Calculated properties

crystal, symmetry, observed, method, density [g/cm³], energy above competing phases [meV/atom], cohesive energy [eV/atom]
Ba4Bi6O19, I23, -, DFT (r2SCAN), 7.24, 11, 4.23
CsLa2AgSe4, R3m, -, r2SCAN+rVV10, 5.41, 58, 4.67
tetragonal STl, I4/mcm, density = 7.61 g/cm³ (tetragonal), r2SCAN+rVV10, 7.61, -1, 3.04
AlAs2LiSeSr2, P2/m, -, DFT (r2SCAN), 4.14, 6, 3.86